DFT results

Crystal & Symmetry & System & Functional & Remark & Result \\
\hline
MgBeSe$_{2}$ (magnesium beryllium selenide) & Pmn2$_{1}$ & - & r2SCAN+rVV10 & - & volume 18.7 Å³/atom \\
CaAlO$_{2}$ (calcium aluminum oxide) & P2$_{1}$/c & - & r²SCAN & - & density 3.25 g/cm³; energy above competing phases 96 meV/atom; cohesive energy 5.77 eV/atom; states at Fermi level 0.07 per eV per atom \\
NiN$_{2}$O$_{2}$F$_{4}$ & C2/m & start: HSE06 & spin-polarised G₀W₀@HSE06 & - & margin from the conduction edge up to the lowest empty d level by G0W0 from HSE06 4.11 eV \\
LuB3O6 & Pca21 & - & r²SCAN & - & electronic permittivity by r2SCAN 3.35 \\
SnNbF6 & P-3 & - & r2SCAN+rVV10 & - & density 4.37 g/cm³; energy above competing phases 40 meV/atom; cohesive energy 4.90 eV/atom; states at Fermi level 0.00 per eV per atom \\
Zr-Bi compound Zr$_{2}$Bi & I4/mmm & - & r²SCAN & - & net magnetic moment 0.00 μB/atom \\
CaPtW$_{3}$O$_{12}$ (calcium platinum tungsten oxide) & R-3 & - & r²SCAN & - & density 5.11 g/cm³; energy above competing phases 100 meV/atom; cohesive energy 5.98 eV/atom \\
Sr7P2O4 & I4/mmm & - & r²SCAN & - & formation energy -2.15 eV/atom \\
Ag-Ir-Ga compound Ag$_{2}$IrGa & Fm-3m & - & r²SCAN & - & density 12.54 g/cm³; energy above competing phases 573 meV/atom; cohesive energy 3.57 eV/atom; states at Fermi level 0.44 per eV per atom \\
Li$_{2}$BaTe$_{2}$ (lithium barium telluride) & Pnma & - & r2SCAN+rVV10 & - & net magnetic moment 0.00 μB/atom \\
Ta$_{4}$Ni$_{3}$PtB$_{4}$ (tantalum nickel platinum boride) & Pm & - & r²SCAN & - & volume 11.3 Å³/atom \\
Zr$_{2}$VSi (zirconium vanadium silicide) & P4/nmm & - & r²SCAN & - & density 5.91 g/cm³; energy above competing phases 87 meV/atom; cohesive energy 5.71 eV/atom; states at Fermi level 0.77 per eV per atom \\
Cu-Ag-In compound Cu$_{2}$AgIn$_{3}$ & R-3m & - & r²SCAN & - & formation energy 0.12 eV/atom \\
AuRhGe$_{2}$S$_{6}$ & R-3m & - & r2SCAN+rVV10 & the magnetic order is undecided & net magnetic moment 0.09 μB/atom \\
LaTaTcO6 & C2/m & - & r2SCAN, by a search for non-collinear orders & - & net moment with spins free to turn 0.00 μB per formula unit \\
Pt2CrTiO6 & P2/m & - & r2SCAN+U & - & density 8.09 g/cm³; energy above competing phases 112 meV/atom; states at Fermi level 0.04 per eV per atom \\
MnAlZrO$_{5}$ (manganese aluminum zirconium oxide) & Cmc2$_{1}$ & - & r2SCAN+U & - & formation energy -3.04 eV/atom \\
BaZrO$_{2}$ (barium zirconium oxide) & P3m1 & - & r²SCAN & - & density 6.29 g/cm³; energy above competing phases 418 meV/atom; cohesive energy 5.93 eV/atom; states at Fermi level 0.17 per eV per atom \\
Ni$_{5}$N (nickel nitride) & I4/m & double counting: fixed, bands: r2scan, kelvin: 600 & r2SCAN+DMFT at 600 K with a fixed double counting & - & magnetic ions' share of the states at the poorer edge of the gap by DMFT, taken as 0 if there is no gap or a wide band sets it 0.00 % \\
GeV3OS4 & Pm & - & r2SCAN+rVV10 & - & net magnetic moment 0.00 μB/atom \\
Tl$_{3}$SrBiTe$_{4}$ (thallium strontium bismuth telluride) & Cm & - & HSE06 with spin-orbit coupling & - & excess of the least direct gap over the band gap by HSE06 with spin-orbit coupling 0.07 eV; narrowing of HSE06's band gap by spin-orbit coupling 0.66 eV \\
ScIrSbTe$_{5}$ & C2/m & - & r2SCAN+rVV10 & - & formation energy -0.57 eV/atom \\
Ba$_{2}$WPN$_{5}$ & Pnma & - & r²SCAN & - & density 5.70 g/cm³; energy above competing phases -9 meV/atom; cohesive energy 5.40 eV/atom \\
Ba$_{7}$ScHf$_{6}$O$_{20}$(OH) & P1 & - & r²SCAN & - & volume 14.2 Å³/atom \\